First-principles data

- Ta4GeC3 [P6_3/mmc]: PBEsol magnetic moment 0.00 μB/atom
- Bi4O5F2 [P21]: r2SCAN electronic permittivity by r2SCAN 4.23
- yttrium dialuminide [P6_3/mmc]: r2SCAN energy of the cheapest swap of two unlike atoms 3.31 eV
- LaTeBr [Pnma]: r²SCAN+rVV10 formation energy -2.02 eV/atom
- Li6Zn6V5SbO24 [P1]: r2SCAN magnetic moment 0.00 μB/atom
- KInSe [P6_3mc]: r²SCAN+rVV10 bulk modulus 22 GPa
- Al38VN39 [P31m], neutral N vacancy, N-rich: r2SCAN formation energy 4.75 eV
- LaRu [Cmcm]: r2SCAN volume 26.0 Å³/atom
- Gd3Sb5O12 [I-43m]: HSE06 calculated band gap 4.24 eV
- BiNb3O10 [P-1]: r2SCAN formation energy -2.34 eV/atom
- NiPd3 [P4/nmm]: r2SCAN volume 13.9 Å³/atom
- BeAlGeN3 [Cmc2_1]: r2SCAN shear modulus 142 GPa, Young's modulus 346 GPa
- SbTeSe [C2/m]: r²SCAN+rVV10 density 5.93 g/cm³, energy above competing phases 25 meV/atom, cohesive energy 2.84 eV/atom
- Sc2TaC2Br [R-3m]: r2SCAN volume 16.1 Å³/atom
- Ni5Al6 [Immm]: r2SCAN volume 12.5 Å³/atom
- Sn3Sb2Te3 [R3m]: r²SCAN+rVV10 volume 32.0 Å³/atom
- Sc2Fe3Co [R-3m], (20-25) surface: r2SCAN work function 3.49 eV
- KAgHgGeS4 [I-4]: r2SCAN formation energy -0.60 eV/atom
- Ba2CeYTi2N6 [P-1], neutral nitrogen vacancy: r2SCAN change of the net moment by a vacancy 0.75 μB
- Nb2RuPt [P4/mmm], (111) face, sites: 2: RPA, on RPBE's structures adsorption energy of CO in the RPA -1.70 eV
- Zr6RuO [P-1], (110) face: r2SCAN work function 3.17 eV
- CoNiAl2 [Fm-3m], (331) face: r2SCAN surface energy 2.36 J/m2
- Rh4In3Bi [Im-3m]: r²SCAN+rVV10 calculated band gap 0.00 eV
- Pm2Y2O5Se [P-3m1]: r2SCAN volume 16.1 Å³/atom